DFT results

Ag2CuPS4 (space group I-4, tetragonal); r²SCAN (remark: without LO-TO splitting); top zone-centre optical mode 479 cm-1
K2CdSnS3Se (space group Cm); r²SCAN; formation energy per atom -0.99 eV per atom